the NiSi(010) slab with one Hf atom substituted at the Ni site 0.1 Å below its Ni/Si-terminated surface (unit cell with b < a < c, Hf leaves the site during geometry optimization) was studied in r2SCAN+rVV10 on rescaled rev-vdW-DF2 geometries (remark: the same calculation in rev-vdW-DF2 missed its lab check on pure metals; metastable, as a structure with a displaced host atom lies lower), where its Hf-on-Ni substitutional formation energy E_form with chemical potentials from the elemental solids (Ni ferromagnetic) equals 0.03 eV and its solute segregation energy (zero at the corresponding site 5.0 Å deep, negative where this site is more stable) equals -2.34 eV. Within r2SCAN+rVV10 on rescaled rev-vdW-DF2 geometries, a single palladium atom substituted into the rhodium lattice 4.0 Å beneath the (110) face (remark: the same calculation in rev-vdW-DF2 missed its lab check on pure metals) is found to have a Pd-for-Rh substitution energy vs. solid palladium and rhodium of 0.29 eV and a solute segregation energy (zero at the corresponding site 5.2 Å deep, negative where this site is more stable) of 0.00 eV. Within BEEF-vdW on rescaled rev-vdW-DF2 geometries, Sn_Ti in Ti5Si3(0001) (Si/Ti-terminated, site depth 1.1 Å) (remark: the same calculation in rev-vdW-DF2 missed its lab check on pure metals; metastable, as a structure with a displaced host atom lies over 1 eV lower) is found to have a Sn-for-Ti substitution energy vs. α-Sn(s) and Ti(s) of 2.27 eV and a solute segregation energy (zero at the corresponding site 3.8 Å deep, negative where this site is more stable) of -0.60 eV. Nb-for-Ti substitution at one site 4.2 Å below the TiN(100) surface was studied in BEEF-vdW on rescaled rev-vdW-DF2 geometries (remark: the same calculation in rev-vdW-DF2 missed its lab check on pure metals; run without spin, though it may be magnetic), where its Nb-for-Ti substitution energy vs. solid niobium and titanium equals 1.50 eV. Within r2SCAN+rVV10 on rescaled rev-vdW-DF2 geometries, the TaSi2(10-12) slab with one Nb atom substituted at the Ta site 0.8 Å below its Si-terminated surface (remark: the same calculation in rev-vdW-DF2 missed its lab check on pure metals) is found to have a Nb-for-Ta substitution energy vs. solid niobium and tantalum of -0.30 eV and a solute segregation energy (zero at the corresponding site 4.2 Å deep, negative where this site is more stable) of -0.07 eV. Within BEEF-vdW on rescaled rev-vdW-DF2 geometries, a single rhodium atom substituted into the iridium lattice 1.8 Å beneath the (100) face (remark: the same calculation in rev-vdW-DF2 missed its lab check on pure metals; the real surface reconstructs, unlike this one) is found to have a Rh-for-Ir substitution energy vs. solid rhodium and iridium of -0.04 eV and a solute segregation energy (zero at the corresponding site 3.8 Å deep, negative where this site is more stable) of 0.03 eV. Within RPBE on r2SCAN geometries, In on Ti's site in amorphous Ti42Si8N50 (mean over sites) (remark: not checked against measurements; a learned potential made the glass) is found to have a substitutional defect formation energy (bulk In and bulk Ti reservoirs) of 3.82 eV. Hf in place of one Si atom in the top plane of the Si/Ti-terminated C54-TiSi2(131) surface (axes a < b < c) was studied in BEEF-vdW on rescaled rev-vdW-DF2 geometries (remark: the same calculation in rev-vdW-DF2 missed its lab check on pure metals), where its Hf-for-Si substitution energy vs. solid hafnium and silicon equals 1.20 eV and its solute segregation energy (zero at the corresponding site 4.6 Å deep, negative where this site is more stable) equals -0.08 eV. one substitutional bromine atom on the molybdenum sublattice 1.7 Å below the hexagonal MoSi2(10-11) surface terminated by silicon (Br moves off-site on relaxation) was studied in rev-vdW-DF2 (remark: this method missed its lab check on pure metals; a host atom moved far off its site; metastable, as a structure with a displaced host atom lies lower), where its formation energy of substitutional Br on the Mo site relative to HBr(g) − 1/2 H2(g) and Mo(s) equals 1.45 eV. an Sb atom occupying an Ti site in amorphous TiN (site-averaged) was studied in RPBE on r2SCAN geometries (remark: not checked against measurements; a learned potential made the glass), where its substitutional defect formation energy (bulk Sb and bulk Ti reservoirs) equals 5.03 eV. Within RPBE on r2SCAN geometries, an Y atom occupying an Ni site in amorphous Ni60Nb40 (site-averaged) (remark: not checked against measurements; a learned potential made the glass; only 2 sites gave a value) is found to have a substitutional defect formation energy (bulk Y and bulk Ni reservoirs) of 1.79 eV. Within RPBE on rescaled rev-vdW-DF2 geometries, the RhAl(110) slab with one Sc atom substituted at the Al site 2.2 Å below its Al/Rh-terminated surface (remark: the same calculation in rev-vdW-DF2 missed its lab check on pure metals) is found to have a Sc-for-Al substitution energy vs. solid scandium and aluminum of 0.22 eV and a solute segregation energy (zero at the corresponding site 4.3 Å deep, negative where this site is more stable) of -0.01 eV. Within rev-vdW-DF2, the CoSi(100) slab with one Rh atom substituted at the Co site 0.9 Å below its Co/Si-terminated surface (remark: this method missed its lab check on pure metals; the clean slab may be magnetic) is found to have a Rh-on-Co substitutional formation energy E_form with chemical potentials from the elemental solids (Co ferromagnetic) of -0.46 eV. the NiAl(100) slab with one Zr atom substituted at the Ni site 4.3 Å below its Al-terminated surface was studied in rev-vdW-DF2 (remark: this method missed its lab check on pure metals; the clean slab may be magnetic), where its Zr-on-Ni substitutional formation energy E_form with chemical potentials from the elemental solids (Ni ferromagnetic) equals 2.68 eV. an Zn atom occupying an Ti site in amorphous Ti38B25N37 (site-averaged) was studied in PBEsol on r2SCAN geometries (remark: not checked against measurements; a learned potential made the glass), where its substitutional defect formation energy (bulk Zn and bulk Ti reservoirs) equals 3.17 eV. Li on Ta's site in amorphous TaC (mean over sites) was studied in RPBE on r2SCAN geometries (remark: not checked against measurements; a learned potential made the glass), where its substitutional defect formation energy (bulk Li and bulk Ta reservoirs) equals 1.41 eV. Within r²SCAN, an Na atom occupying an Ru site in amorphous Ru80P20 (site-averaged) (remark: not checked against measurements; a learned potential made the glass) is found to have a substitutional defect formation energy (bulk Na and bulk Ru reservoirs) of 1.50 eV. a single iridium atom substituted into the tantalum lattice 2.2 Å beneath the (110) face was studied in RPBE on rescaled rev-vdW-DF2 geometries (remark: the same calculation in rev-vdW-DF2 missed its lab check on pure metals), where its Ir-for-Ta substitution energy vs. solid iridium and tantalum equals -1.39 eV and its solute segregation energy (zero at the corresponding site 4.6 Å deep, negative where this site is more stable) equals 0.45 eV. Hf in place of one Ti atom 0.8 Å below the Si/Ti-terminated TiSi(210) surface (axes b < c < a) was studied in RPBE on rescaled rev-vdW-DF2 geometries (remark: the same calculation in rev-vdW-DF2 missed its lab check on pure metals), where its Hf-for-Ti substitution energy vs. solid hafnium and titanium equals -0.02 eV and its solute segregation energy (zero at the corresponding site 5.1 Å deep, negative where this site is more stable) equals -0.10 eV. an Sb atom occupying an W site in amorphous W4N (site-averaged) was studied in r²SCAN (remark: not checked against measurements; a learned potential made the glass), where its substitutional defect formation energy (bulk Sb and bulk W reservoirs) equals 1.18 eV. Within rev-vdW-DF2, Sc in place of one Ta atom 0.9 Å below the N-terminated ε-TaN(10-11) surface (remark: this method missed its lab check on pure metals) is found to have a Sc-for-Ta substitution energy vs. solid scandium and tantalum of -1.08 eV and a solute segregation energy (zero at the corresponding site 3.3 Å deep, negative where this site is more stable) of -0.62 eV. Ni-terminated δ-Ni2Si(100) with Pd substituted for one Ni atom 4.4 Å below the surface (lattice parameters b < a < c) was studied in BEEF-vdW on rescaled rev-vdW-DF2 geometries (remark: the same calculation in rev-vdW-DF2 missed its lab check on pure metals; the clean slab may be magnetic), where its Pd-on-Ni substitutional formation energy E_form with chemical potentials from the elemental solids (Ni ferromagnetic) equals 0.13 eV. Within RPBE on rescaled rev-vdW-DF2 geometries, the ZrSi2(021) slab with one H atom substituted at the Zr site 1.1 Å below its Si-terminated surface (axes c < a < b, H sits at the side of the vacancy, whose formation is included) (remark: the same calculation in rev-vdW-DF2 missed its lab check on pure metals; metastable, as the impurity lies lower away from the site) is found to have an E_subst(H_Zr) relative to ½ H2(g) and Zr(s) of 4.02 eV and a solute segregation energy (zero at the corresponding site 4.6 Å deep, negative where this site is more stable) of -0.42 eV. Within r²SCAN, Na on Ti's site in amorphous Ti47N33O20 (mean over sites) (remark: not checked against measurements; a learned potential made the glass) is found to have a substitutional defect formation energy (bulk Na and bulk Ti reservoirs) of 2.43 eV.